Simulation summary

r2SCAN gives V_Mo at the Mo/Si-terminated C11b MoSi2(110) surface (ideal cut) (remark: not checked against measurements; a lower path may exist; uses lower magnetic states in which it wasn't relaxed; this ideal face wouldn't be stable in equilibrium) a Vineyard pre-exponential factor of the jump rate across [-110] of 23 THz and a ν_imag at the saddle point (magnitude), across [-110] of 2.9 THz.